Computed values

We ran PBEsol (partly with r2SCAN force constants) + T-matrix on Zr at the Zn position in wurtzite zinc oxide (charge state +2) (remark: not checked against measurements; the defect's scattering is probably a little low; a charged defect's resonance can depend on the cell's size; the change in the bonds probably reaches beyond the atoms calculated) and found that its ν_res, lowest resonant scattering frequency of phonons, sharp or broad, from phase shifts is 1.7 THz.
When the Ge-Ge bond-breaking attack of HF2⁻(aq) on the Ge(GeH3)(OH)2-GeH3 cluster model of germanium (cluster-continuum, 1 added explicit waters, etchant at 1 M, addition–elimination via an adduct) is calculated with PBE0-D3(BJ)/SMD//B3LYP-D4 (remark: this method missed its lab check; the change with temperature is unreliable; with so few waters the barrier may be far off; ωB97M-V's barriers for Ge and SiGe are far above those from measured etch rates), the common logarithm of the transition-state theory (TST) rate per bond per second in 1 molar etchant at 80 °C is -5.2.
We ran TASK on r2SCAN geometries on GaN (space group P6_3mc) doped with 6.1×10²⁰ cm⁻³ of Sb replacing 1.39% of the N atoms (periodically doped with neutral impurities, r2SCAN cell parameters from before doping, excluding SOC) (remark: not checked against measurements) and found that its conduction band velocity renormalization v/v_undoped at the nominal Fermi level for one electron per dopant (corrected for Brillouin-zone folding) is 0.99, its retained spectral weight (unfolded conduction band, at the level for 1 electron/dopant) is 95 %, its Sb-derived fraction of the conduction band (CB) at the nominal Fermi level for one electron per impurity is 0.6 % and its host CB weight on the substitution site before doping (at EF for one electron per dopant) is 0.9 %.
When the reaction Si3H8* → SiH3SiH2SiH2* + H* on Si-terminated C54-TiSi2(111) precovered with 1.7 C6H6 per nm² (1.82 nm² cell) is calculated with rev-vdW-DF2 (remark: the saddle is mainly another motion than the bond's breaking), the Si–H distance in the transition state, breaking bond is 1.58 angstrom, the ν‡ (magnitude of the imaginary frequency, fixed slab) is 48 cm⁻¹ and the net Bader charge of the adsorbate at the transition state is -0.71 e.
We ran HSE06 on r2SCAN geometries on an O atom (bonded to 4 In; 2.87 Å from the defect) at an O vacancy (charge +2; the missing O was bonded to 3 In; nearest metals In at 2.3 Å, In at 2.5 Å, In at 2.8 Å, In at 3.2 Å and In at 3.2 Å) in In-Zn-O in the amorphous phase (In:Zn at. ratio 5:1) (remark: such values missed their lab check; a learned potential made the glass) and found that its ¹⁷O C_Q is 2.34 MHz.
We ran ωB97M-V//r2SCAN+rVV10 on the reaction HfCl3* + F* + HCl(g) → HfCl4* + HF(g) at a top Hf atom (originally bonded to 6 F) on HfF4(-111) slab (1.78 nm² surface cell) (remark: not checked against measurements; a state may be metastable) and found that its energy of reaction for ligand uptake is 0.76 eV.
When oxygen vacancy in amorphous indium–magnesium–zinc oxide (In:Mg:Zn atomic ratio 3:1:2) is calculated with DFT-r2SCAN (remark: a learned potential made the glass; not checked against measurements; the RPA puts such levels lower in energy; leaves out sites that trap nothing; some of its traps are shallow in r2SCAN, and may ionise in a larger cell), the standard deviation over sites of the Fermi level at which charge states +2 and 0 have equal formation energy is 0.28 eV, the σ of ε(+2/0) over sites, after any downhill hop at each charge is 0.15 eV and the standard deviation across sites of the ε(+2/0) level, with the +2 and 0 states at the same site is 0.22 eV.
When the reaction MoH2Cp2* + O* → MoH2(Cp)* + cyclo[CH(O)CHCHCHCH]* on Mo(111) is calculated with RPBE//rev-vdW-DF2 (remark: this method puts whole depositions too far uphill; an adsorbate's ring lies on the surface, and has nearly left its metal), the reaction energy at infinite separation of the adsorbed species is 0.24 eV.